Computed values

aluminium (Al) [Fm$\bar{3}$m, #225], point defect $\mathrm{La_{Al}}$ | r²SCAN + defect scattering theory | specific residual resistivity (dilute limit) 6.32 μΩ cm per at.%
AlCl3 on an a-SiO2 slab with a surface density of 4.1 F per nm², molecular adsorption, coverage 0.69 nm⁻² | rev-vdW-DF2//r²SCAN+rVV10 (remark: not checked against measurements; one small patch, and a learned potential made the glass; counts from the monomer, though the vapour can be largely dimers; the surface is metastable, as it has a lower form) | adsorption energy (negative if bound) -0.70 eV